Within r2SCAN+rVV10, the etch step (*Ge)2(*SiF)GeF → (*Ge)2GeF2 + *Si (F moving from its neighbour; once the site has reacted with 1 F2) on bare Si0.5Ge0.5(100), with buckled dimers (p(2×2)) (1.22 nm² cell) (remark: one random arrangement of the alloy) is found to have a Δμz per cell (TS − initial surface, z pointing out of the surface) of -0.04 e Å, a partial atomic charge (Hirshfeld) of the reacting Si in the transition structure of 0.13 e, a partial atomic charge (Hirshfeld) of the reacting Ge in the transition structure of 0.25 e, a partial atomic charge (Hirshfeld) of the reacting F in the transition structure of -0.26 e and an outward dipole moment of the cell with the products adsorbed, relative to the unreacted surface of -0.06 e Å.